formula  symmetry  case  functional  result
TaTi3C4  Pm-3m, cubic  -  DFT (LDA)  density of electronic states g(E) within roughly 0.4 eV on either side of the Fermi level 0.267 states/eV per atom
Zr3CuAl3Ge2  P-62m, hexagonal  substitutional gallium impurity at the germanium site, on 1 of 6 sublattice sites  hybrid DFT (HSE06)  density of electronic states g(E) within roughly 0.4 eV on either side of the Fermi level 0.260 states/eV per atom
TaNb2WS8  Pmm2  O substituting for S (next to 1 Nb and 2 Ta), 1 in 16  HSE06+D3(BJ)  density of electronic states g(E) within roughly 0.4 eV on either side of the Fermi level 0.312 states/eV per atom
Ti6N2O  P-31m  Bi substituting for Ti, 5.56% Bi  hybrid DFT (HSE06)  density of electronic states g(E) within roughly 0.4 eV on either side of the Fermi level 0.354 states/eV per atom
RuNiCu8Al2  P3m1, trigonal  neutral aluminum monovacancy (next to 8 Cu), 36-site supercell  DFT (r2SCAN)  density of electronic states g(E) within roughly 0.4 eV on either side of the Fermi level 0.539 states/eV per atom
Sr4Mg3Al  P4/mmm, tetragonal  neutral aluminum interstitial, 32-site supercell  DFT (r2SCAN)  density of electronic states g(E) within roughly 0.4 eV on either side of the Fermi level 0.710 states/eV per atom
ordered Co2VSi1.5Ge0.5  Amm2, orthorhombic  -  r2SCAN+rVV10  density of electronic states g(E) within roughly 0.4 eV on either side of the Fermi level 0.806 states/eV per atom; spin polarisation of the electronic states near the Fermi level 14.54 %; largest local magnetic moment (spin contribution) 2.084 μB
HfZrCN  P3m1, trigonal  neutral hafnium on the zirconium site (site 2 of 3), 36-site supercell  DFT (r2SCAN)  density of electronic states g(E) within roughly 0.4 eV on either side of the Fermi level 0.215 states/eV per atom